We ran r2SCAN meta-GGA on La4Ni3Zn in Pmm2, no. 25 and found that its shear modulus is 8 GPa and its Young's modulus is 24 GPa.
When Tm2IrGa3 in P6_3/mmc, no. 194 is calculated with r2SCAN meta-GGA, the shear modulus is 60 GPa and the Young's modulus is 150.5 GPa.